[DFT (r2SCAN)] Au₂YSi₂ [No. 139]: phonon-induced electrical resistivity parallel to the basal plane at room temperature = 18.94 uOhm cm, phonon-limited resistivity along the c axis at room temperature = 17.94 uOhm cm, electron-phonon coupling parameter = 0.399, electron mean free path (EMFP) at room temperature = 9.920 nm
[DFT (LDA)] ordered Sr₀.₅Ca₀.₅Si₂ [No. 164]: enthalpy of formation = -0.44 eV per atom
[hybrid DFT (HSE06)] Lu₃K₃Se₂S₄ [No. 12]: density ρ = 4.870 g/cm^3, mean nearest-neighbour distance = 2.855 Å, lattice parameter a = 6.913 Å, lattice parameter b = 11.99 Å, cell parameter along the c axis = 7.639 Å, β (conventional cell) = 90.17 deg
[DFT-PBEsol] ordered TiSb₀.₅P₀.₅ [No. 194]: computed band gap = 0.00 eV
[DFT-PBEsol] Cs5CuAs2 [R-3m]: enthalpy of formation = -0.31 eV per atom
[DFT (LDA)] WMo3N4 [Pmm2]: computed band gap = 0.00 eV
[DFT-PBEsol] Sc₂SbTe [No. 166]: mean ρ_0 × λ over crystal directions = 16.10 10⁻¹⁶ Ω m², in-plane ρλ product = 15.61 10⁻¹⁶ Ω m², (ρλ)_c = 17.16 10⁻¹⁶ Ω m², Poisson's ratio from the Hill-averaged bulk and shear moduli = 0.266, longitudinal wave velocity of the polycrystalline aggregate = 4.593 km s⁻¹, polycrystalline shear wave velocity = 2.592 km s⁻¹
[DFT (r2SCAN)] Cd₂Ag₄Si₂Se₇S [No. 6]: enthalpy of formation = -0.47 eV per atom
[DFT (r2SCAN)] ordered ZnS₀.₇₅Te₀.₂₅ [No. 115]: enthalpy of formation = -0.84 eV per atom
[TM] CrTa₅ [No. 12], +2% uniaxial strain along [001], other dimensions held: density of electronic states g(E) within roughly 0.2 eV on either side of the Fermi level = 1.210 states/eV per atom
[hybrid DFT (HSE06)] RuMoW₂ [No. 225]: density of electronic states g(E) within roughly 0.2 eV on either side of the Fermi level = 0.788 states/eV per atom, Fermi velocity averaged over the Fermi surface = 4.864 10⁵ m/s, shear modulus (VRH average) = 118.8 GPa, Young's modulus E in the Hill approximation = 317.2 GPa, second-order elastic constant C11 = 451.8 GPa, second-order elastic constant C12 = 255.3 GPa
[DFT (LDA)] AgIn [Cmcm] (remark: doubtful): Fermi velocity averaged over the Fermi surface = 10.29 10⁵ m/s
[DFT (r2SCAN)] Al₂ScCu₃O₆ [No. 12]: shear modulus (VRH average) = 72.18 GPa, Young's modulus E in the Hill approximation = 190.2 GPa, maximum zone-centre phonon frequency ω_max of the modelled cell = 752.5 1/cm, ΔH_mix relative to CuAlO₂ (R3̄m) and CuScO₂ (R3̄m) = 36.85 meV per atom, Poisson's ratio from the Hill-averaged bulk and shear moduli = 0.317, longitudinal wave velocity of the polycrystalline aggregate = 7.395 km s⁻¹
[optB88-vdW] PdLi₅ [No. 189], on the lattice of Mg5Pd (remark: without LO-TO splitting): highest-frequency Γ mode without LO–TO splitting = 381 1/cm
[WC] RbKCa2As2 [P4mm] (remark: doubtful: it includes the strain energy of another functional's geometry): enthalpy of formation = -0.85 eV per atom
[AM05] CuAuBa₂ [No. 225], on the lattice of Ca2AuCu: density of electronic states g(E) within roughly 0.2 eV on either side of the Fermi level = 0.761 states/eV per atom, Fermi velocity averaged over the Fermi surface = 5.235 10⁵ m/s
[DFT (r2SCAN)] Hf₅Te [No. 12]: lattice parameter a = 10.64 Å, lattice parameter b = 3.978 Å, cell parameter along the c axis = 6.610 Å, density ρ = 12.74 g/cm^3, mean nearest-neighbour distance = 3.036 Å, β (conventional cell) = 108.2 deg
[hybrid DFT (HSE06)] SnHg₂GeP₄ [No. 82]: computed band gap = 0.59 eV
[r2SCAN+rVV10] PdNiReSe₆ [No. 149]: enthalpy of formation = -0.19 eV per atom
[BEEF-vdW] Hf₂CN₄ [No. 164]: direction-averaged hole mass m_h (harmonic mean) = 1.247 m_e
[PET-OMat-S (machine-learned potential)] GaIn₄AsSb₄ [No. 44], at 1.5 GPa (remark: without LO-TO splitting): highest-frequency Γ mode without LO–TO splitting = 204 1/cm
[WC] TaNb3TiN5 [P3m1]: density of electronic states g(E) within roughly 0.2 eV on either side of the Fermi level = 0.305 states/eV per atom
[DFT-PBEsol] Tl₂CdCl₂ [No. 139] (remark: doubtful: the cell is unstable against strain in DFT): second-order elastic constant C11 = 9.39 GPa, second-order elastic constant C12 = 15.91 GPa, second-order elastic constant C13 = 9.97 GPa, second-order elastic constant C33 = 20.03 GPa, second-order elastic constant C44 = -3.57 GPa
[DFT-PBEsol] ordered Ta₀.₅Nb₀.₅N [No. 189]: enthalpy of formation = -1.33 eV per atom